Calculated properties

r2SCAN gives Nb2NiPt intermetallic (#25) (3/3 superlattice) an average nearest-neighbor distance around Ni (CN = 12) of 2.738 Å.

PBEsol predicts that TaMoVCrC2 (Pm) (1 + 1 superlattice) has an atomic volume of 12 Å^3/atom.

r2SCAN gives Co10CuPd intermetallic (#187) (1/1 superlattice) a DOS near EF (about ±0.4 eV) of 0.759 states/eV per atom, a DOS spin polarization near EF of -64.97 % and a maximum spin magnetic moment on a single atom of 1.970 Bohr magnetons.

r2SCAN predicts that CrMoP2 (P-6m2) (2 + 2 superlattice) has a theoretical Eg of 0.0 eV.

LDA gives Nb2C (niobium carbide) (#164) a DOS near EF (about ±0.4 eV) of 0.534 states/eV per atom.

PET-OMat-S (machine-learned potential) gives BaCo3Pb2 (P6/mmm) an atomic volume of 21 Å^3/atom.

PBEsol predicts that NbNi intermetallic (#51) has a ΔEf of -0.2 eV atom⁻¹. Measurements on NbNi (phase not stated) find a formation enthalpy of -45.2 kJ/mol.

HSE06 gives YZrCoNiAl (Pmm2) (1 + 1 superlattice) (remark: doubtful: it includes the strain energy of another functional's geometry) a ΔEf of -0.3 eV atom⁻¹.

r2SCAN predicts that Cr4CoRh (Pmma) (2 + 2 superlattice) (remark: doubtful: the cells may be in different spin or electronic states, so their differences needn't come from the stated change) has a ΔEf of 0.3 eV atom⁻¹.

MN12-SX gives Nb2Ta2AlGa (P-6m2) (1 + 1 superlattice) a theoretical Eg of 0.0 eV.

PBEsol predicts that ordered Os4Al0.5Ga0.5 (#85) (2/2 superlattice) has an atomic volume of 14 Å^3/atom.

OFR2 gives CaIrO3 (Cmcm) (remark: doubtful) a DOS spin polarization near EF of -13.02 %.